DFT results

Task: estimate the DFT-LDA result for HfSn2 (Cmcm) ([001]–[010] shear strain: +4.5%).
Answer: density of states within about 0.2 eV of the Fermi energy 0.390 states/eV per atom